monoclinic chromium(II) bromide (#12), sheet, 2-layer slab | PBE+D3(BJ) (remark: not the ground state) | magnetic moment per atom: 1.33 μB per atom